## ScLuAs2O8 in #119, +3% [001]/[100] shear strain
GGA-PBEsol results
lowest optical phonon at the zone centre (negative if imaginary): 83.12 cm⁻¹
mean electronic relative permittivity: 3.975
long-wavelength refractive index (mean over directions): 1.994

## intermetallic Ta2NbRu in #123, biaxially strained by -2.25% in the (100) plane, cell otherwise fixed
HSE06 results
lowest optical phonon at the zone centre (negative if imaginary): 133.2 cm⁻¹

## hexagonal niobium diboride
PET-OMat-S (machine-learned potential) results
lowest optical phonon at the zone centre (negative if imaginary): 406.4 cm⁻¹

## scandium gallium aluminum nitride ScGa4AlN6 in #156
GGA-PBEsol results
lowest optical phonon at the zone centre (negative if imaginary): 66.46 cm⁻¹
mean electronic relative permittivity: 5.909
long-wavelength refractive index (mean over directions): 2.431
birefringence (extraordinary less ordinary index): -0.002